First-principles data

## H_i near the a-Al2O3/a-SiO2 interface, depth of 4.9 Å in amorphous Al2O3 from interface 2, 1 O neighbor(s) in charge state +1, 2 Al neighbor(s) in charge state -1
DFT-HSE06 results
remark: one site in one model; includes a wider rearrangement of the stack; not converged with the cell's size; this method missed its lab check
transition level above valence band of amorphous Al2O3 (+1/-1): 3.70 eV
transition level below conduction band of amorphous Al2O3 (+1/-1): 1.74 eV
transition level above valence band of amorphous SiO2 (+1/-1): 4.19 eV
transition level below conduction band of amorphous SiO2 (+1/-1): 3.29 eV